Simulation summary

BN (F-43m), Si on B's site, charge 0, spin 1/2, about C3v symmetry, nucleus: N with 4 B at 1.55 to 1.57 Å, 3.94 Å from the atom with the most spin, mean of 3 alike
functional: PBEsol on HSE06 geometries
remark: this charge is never the stable one; the cell is far too small for this state
isotropic ¹⁴N hyperfine coupling a: 16.2 MHz
axial ¹⁴N hyperfine coupling b (A∥ = a + 2b): 0.01 MHz
quadrupole coupling eQVzz/h of ¹⁴N: -0.15 MHz
net spin on the atom (in its Voronoi cell): 0.005 electrons

wurtzite AlN (P63mc), pair made of a Li atom occupying an Al lattice site and a Mg atom occupying an Al lattice site, charge -1, spin 1, about Cs symmetry, nucleus: N with 2 Al at 1.85 Å, 1 Mg at 2.02 Å and 1 Li at 2.15 Å, with the most spin
functional: PBEsol on HSE06 geometries
isotropic ¹⁴N hyperfine coupling a: 6.91 MHz
axial ¹⁴N hyperfine coupling b (A∥ = a + 2b): 12.6 MHz
quadrupole coupling eQVzz/h of ¹⁴N: 4.28 MHz
net spin on the atom (in its Voronoi cell): 0.632 electrons

wurtzite GaN, pair made of a Cd atom occupying a Ga lattice site and a Mg atom occupying a Ga lattice site, charge -1, spin 1/2, about Cs symmetry, nucleus: N with 2 Ga at 1.91 Å, 1 Mg at 2.05 Å and 1 Cd at 2.25 Å, with the most spin
functional: r²SCAN on HSE06 geometries
remark: in a test radical the isotropic part was over 25% off the all-electron value
isotropic ¹⁴N hyperfine coupling a: 34.6 MHz
axial ¹⁴N hyperfine coupling b (A∥ = a + 2b): 26.5 MHz